Task: estimate the scalar-relativistic PBE0 result for a neutral N atom interacting with a neutral Br atom in vacuum (lowest state found, impact parameter b = 0, vs. E_cm) (remark: not checked against measurements).
Answer: internuclear separation at closest approach for E = 1 eV 1.388 Å, internuclear separation at closest approach for E = 3 eV 1.327 Å, internuclear separation at closest approach for E = 10 eV 1.202 Å, internuclear separation at closest approach for E = 30 eV 1.039 Å, internuclear separation at closest approach for E = 100 eV 0.824 Å and internuclear separation at closest approach for E = 300 eV 0.603 Å

Q: What does scalar-relativistic ωB97M-V give for a neutral Co atom interacting with a neutral Lu atom in vacuum (lowest state found, impact parameter b = 0, vs. E_cm) (remark: not checked against measurements)?
A: The internuclear separation at closest approach for E = 1000 eV is 0.634 Å and the internuclear separation at closest approach for E = 3000 eV is 0.4606 Å.